Computed values

Task: estimate the DFT-r2SCAN result for La-site Zr in LaPtBN (#129) (1 in 8).
Answer: density of states within about 0.4 eV of the Fermi level 0.289 states/eV per atom

Task: estimate the DFT-HSE06 result for a neutral N vacancy (next to 3 Ca and 3 Nb) in Ca4HfNb3N8 (R-3m) (32-atom cell).
Answer: density of states within about 0.4 eV of the Fermi level 0.251 states/eV per atom

Q: What does DFT-PBEsol give for a neutral Rh antisite on the Nb site in NbRhNi4 (#216) (24-atom cell)?
A: The density of states within about 0.4 eV of the Fermi level is 1.348 states/eV per atom, the spin polarisation near the Fermi level is -9.22 % and the largest spin moment on one atom is 0.289 μB.

Q: What does DFT-r2SCAN give for Ga-site Hg in BaSr2Ga2Al3 (#194) (1 in 8)?
A: The density of states within about 0.4 eV of the Fermi level is 0.388 states/eV per atom.